{"formula": "a-InGaZnO4 (cooling rate 270 K/ps)", "case": "In atom (bonded to 5 O; 2.19 Å from the defect) at an O vacancy (charge +2; the missing O was bonded to 1 In, 2 Ga and 1 Zn; nearest metals Ga at 2.1 Å, In at 2.2 Å, Ga at 2.3 Å, Zn at 2.4 Å and Ga at 3.6 Å)", "xc": "r²SCAN", "remark": "such values missed their lab check, which had only other elements; a learned potential made the glass", "C_Q(¹¹⁵In) [MHz]": -252, "η_Q": 0.66}